Compound; Space group; Method; Result
Y3Sb5O12; I-43m; DFT (r2SCAN); "elastic constant C11 147 GPa; elastic constant C12 34.3 GPa; elastic constant C44 41.9 GPa"
SrCa3V4O12; Pm; r2SCAN+U and HSE06; "elastic constant C11 303 GPa; elastic constant C12 137 GPa; elastic constant C13 120 GPa; elastic constant C22 271 GPa; elastic constant C23 116 GPa; elastic constant C33 308 GPa"
beta-KBiP2Se6; -; r2SCAN+rVV10 and r2SCAN; "elastic constant C11 39.2 GPa; elastic constant C12 13.5 GPa; elastic constant C13 15.1 GPa; elastic constant C22 31.1 GPa; elastic constant C23 17.2 GPa; elastic constant C33 30.7 GPa"
Mg2TaN3; Cmc21; DFT (r2SCAN); "elastic constant C44 74.2 GPa; elastic constant C55 73.0 GPa; elastic constant C66 56.3 GPa"
MgCd3O4; P-43m; DFT (r2SCAN); "elastic constant C11 125 GPa; elastic constant C12 105 GPa; elastic constant C44 37.5 GPa"
Mg3Al14O24; Cm; DFT (r2SCAN); "elastic constant C44 148 GPa; elastic constant C55 112 GPa; elastic constant C66 79.0 GPa; elastic constant C15 -11.8 GPa; elastic constant C25 -33.1 GPa; elastic constant C35 51.8 GPa"
Re2O5(SO4)2; Pba2; r2SCAN+rVV10 and r2SCAN; "elastic constant C44 21.1 GPa; elastic constant C55 15.8 GPa; elastic constant C66 40.0 GPa"